Compound	Symmetry	System	Theory	Remark	Substitution energy [eV]
Ba2Bi2O2Se3	C2/m	Sn substituting for Bi, 1 in 6	DFT-PBEsol	doubtful	0.3
Ag8 Al4 Y1	C2/m, #12	substitutional Li on the Ag site (LiAg) (12-fold site), substitution level 1/16	GAM	doubtful: it includes the strain energy of another functional's geometry	0.1
Ge1 Pt2	P31m, #157	substitutional Na on the Ge site (NaGe) (site 1 of 2), substitution level 1/9	DFT-r2SCAN	-	1.9
monoclinic Ga2S3	Cc	Sb substituting for Ga (site 1 of 2), 1 in 24	PET-OMat-S (machine-learned potential)	-	1.9